According to r²SCAN, a neutral Ag vacancy (site 4 of 5) in Ag12Zn3Ga [P4/mmm] (32-atom cell) has a mean outward shift of the defect site's first shell of neighbours of -0.057 Å and a largest shift of a host atom of 0.127 Å.